Calculated properties

crystal, space group, case, theory, median free path (heat carriers) [nm], median speed (heat carriers) [km/s], median lifetime (heat carriers) [ps]
IrMgBiO6, #163, temperature: 600 K, r2SCAN, 13, 2.3, 4.7